DFT results

MEAM (force field) run on B1 titanium carbide (001), film 13.0 angstroms in thickness finished: E_surf = 2.97 J/m2; vs observed: TiC (Fm-3m): mean surface energy 1.19 J/m² (polycrystal)